DFT results

| compound | symmetry | case | method | remark | computed smallest direct gap [eV] |
|---|---|---|---|---|---|
| tetragonal YAlTa2O8 | I-4, #82 | - | HSE06 | - | 5.054 |
| C10H16N2O8Pd | P1 | - | r²SCANh | - | 3.846 |
| triclinic C8H26In2N4 | P-1, #2 | - | HSE06+D3 | - | 4.170 |
| monoclinic La2WO6 | C2/m, #12 | - | M06 | - | 3.952 |
| rhombohedral Y4Ti3O12 | R-3, #148 | with the lattice vectors of La4Ti3O12 | TM | - | 2.689 |
| orthorhombic Ti3WN6 | Cmc2_1, #36 | with the lattice vectors of Zr3WN6 | GLLB-SC | - | 2.309 |
| CaZrPb2O6 | P4mm | - | HSE06 | - | 2.921 |
| trigonal W3S2Se4 | P3m1, #156 | [11-20] axis strained by +1.5%, remaining dimensions unchanged | GFN1-xTB (tight binding) | doubtful: it relaxed to a cell whose proportions differ from the given one's by over 8% | 1.024 |